Computed values

When SnS2 in P-3m1 (1T polytype) is calculated with rev-vdW-DF2, the length of lattice vector a is 3.687 Å and the c-axis lattice parameter is 5.882 Å.
We ran r2SCAN+rVV10 on anatase TiO2 with 1 Zn for Ti and 1 interstitial Zn in 16 formula units (lowest arrangement found, stress-free, space group Pmm2, the ideal anatase cell's axes a ≤ b) (remark: not checked against measurements; functionals give different space groups) and found that its length of lattice vector a is 3.797 Å, its unit cell parameter b is 3.828 Å, its c-axis lattice constant is 9.505 Å and its V_f.u. is 34.54 Å3.
When cation–anion codoped Pca2₁ ZrO₂ (Al on 6.25% of cation sites, H on 3.12% of anion sites) (stress-free, one quasi-random Zr30Al2O62H2 cell) is calculated with PBEsol (remark: not checked against measurements), the unit-cell dimension a is 5.253 Å, the b-axis lattice parameter is 5.024 Å and the c-axis lattice parameter is 5.033 Å.
When B1-phase AlN with Sr occupying 4.17% and Zr occupying 4.17% of cation sites (stress-free, one quasi-random Al44Sr2Zr2N48 cell) is calculated with LDA (remark: not checked against measurements), the unit-cell dimension a is 4.105 Å.
We ran r2SCAN on layered hexagonal ZnS alloyed with Cd (33.3% of the cation sublattice), flat layers imposed (stress-free, one quasi-random Zn32Cd16S48 cell) (remark: not checked against measurements) and found that its unit-cell dimension a is 4.083 Å and its c-axis lattice parameter is 5.920 Å.
We ran r2SCAN+rVV10 on wurtzite-structure AlN with 25% of its cation sites occupied by Fe (stress-free, one quasi-random Al36Fe12N48 cell) (remark: not checked against measurements; an electronic state is unsure) and found that its unit-cell dimension a is 3.140 Å and its c-axis lattice parameter is 5.023 Å.
We ran r2SCAN+rVV10 on sphalerite-structure BeO:Zn (16.7 at.% of cations) (stress-free, one quasi-random Be40Zn8O48 cell) (remark: not checked against measurements) and found that its unit-cell dimension a is 3.919 Å.
We ran PBEsol on Pca2_1 HfO₂ with 12.5 cat.% La filling consecutive cation layers one by one along the a axis and compensating V_O on 3.12% of O sites (stress-free, Hf28La4O62 cell) (remark: not checked against measurements) and found that its unit-cell dimension a is 5.275 Å, its b-axis lattice parameter is 5.106 Å and its c-axis lattice parameter is 5.111 Å.
We ran LDA on rutile-structured TiO₂ with Ti-site co-substitution of 2 Ga and 1 W per 16-f.u. supercell (lowest arrangement found, stress-free, space group Fmm2, the ideal rutile cell's axes a ≤ b) (remark: not checked against measurements) and found that its length of lattice vector a is 4.559 Å, its unit cell parameter b is 4.559 Å, its c-axis lattice constant is 2.923 Å, its V_f.u. is 30.37 Å3 and its greatest deviation of any interaxial angle from 90° is 0.3 degrees.
We ran r2SCAN+rVV10 on layered hexagonal (held flat) GaN with In on 16.7% of the cation sites (clamped to the wurtzite phase's (0001) plane at +1% biaxial strain, one quasi-random Ga40In8N48 cell) (remark: not checked against measurements) and found that its unit-cell dimension a is 3.269 Å and its c-axis lattice parameter is 5.057 Å.
We ran LDA on Ga-substituted ZnO in the zinc blende structure, 12.5% of cation sites, charge-balanced by empty cation sites (6.25% of cation sites) (stress-free, one quasi-random Zn39Ga6O48 cell) and found that its unit-cell dimension a is 4.487 Å.
We ran r2SCAN on rock salt AlN with Zn on 8.33% of the cation sites and Ge on 8.33% of the cation sites (stress-free, one quasi-random Al40Zn4Ge4N48 cell) (remark: not checked against measurements) and found that its unit-cell dimension a is 4.075 Å.
When zinc blende ZnO co-doped with 25% Na and 25% In on the cation sites (stress-free, one quasi-random Zn24Na12In12O48 cell) is calculated with LDA (remark: not checked against measurements), the unit-cell dimension a is 4.703 Å.
When Na-doped KTaO₃ perovskite (6 Na replacing K per 8 f.u.) (one quasi-random cell, stress-free, space group P42mc, pseudocubic axes a ≤ b ≤ c) is calculated with LDA (remark: not checked against measurements), the length of lattice vector a is 3.879 Å, the unit cell parameter b is 3.888 Å, the c-axis lattice constant is 3.888 Å and the V_f.u. is 58.62 Å3.
We ran LDA on B1-phase GaN with Be occupying 8.33% and Ge occupying 8.33% of cation sites (stress-free, one quasi-random Ga40Be4Ge4N48 cell) (remark: not checked against measurements) and found that its unit-cell dimension a is 4.173 Å.
When Ca-Nb co-doped h-BN-like GaN (33.3% Ca, 16.7% Nb of cation sites), constrained to be planar (stress-free, one quasi-random Ga24Ca16Nb8N48 cell) is calculated with r2SCAN+rVV10 (remark: not checked against measurements), the unit-cell dimension a is 3.672 Å and the c-axis lattice parameter is 4.523 Å.